Task: estimate the ωB97M-V/SMD//B3LYP-D4 result for the second transition state in the aqueous cleavage of the Si-Sb bond of SiH2(OH)-SbH2 (a cluster model of antimony-doped silicon) by water (helped by NH3) (3 further explicit waters, etchant at 1 mol/L, associative path; at this point: Si-Sb breaks).
Answer: Si-Sb Wiberg bond order (bond to the leaving group) 0.76, IAO-derived charge of the silicon center 1.03 e and q_IAO(leaving Sb) -0.10 e

Q: What does ωB97M-V/SMD//B3LYP-D4 give for the first intermediate in the aqueous cleavage of the Si-Sb bond of Si(OH)3-SbH2 (a cluster model of antimony-doped silicon) by OH⁻ (3 further explicit waters, etchant at 1 mol/L, associative path; at this point: adduct)?
A: The Si-Sb Wiberg bond order (bond to the leaving group) is 0.63, the IAO-derived charge of the silicon center is 1.66 e and the q_IAO(leaving Sb) is -0.18 e.